Calculated properties

At the r2SCAN molecular dynamics level, the recoil ejection of Hf from the surface of fluorinated monoclinic HfO2(001), with 7.6 bridging F per nm² (kick along the outward normal to the Hf atom, which has 4 Hf-O and 2 Hf-F bonds to the surface and lies 1.13 Å below the highest atom, 1.06 nm² cell at 0 K, one trajectory after a recoil of 17.35 eV) (remark: may be off, as the trajectory didn't conserve energy well) shows a rise of the Hf (at 138.08 fs) of 3.51 Å, a rise of the Hf (at 181.38 fs) of 4.01 Å, a rise of the Hf (at 225.27 fs) of 4.52 Å, a rise of the Hf (at 278.78 fs) of 5.01 Å, a rise of the Hf (at 330.17 fs) of 5.52 Å and a rise of the Hf (at 371.67 fs) of 6.03 Å.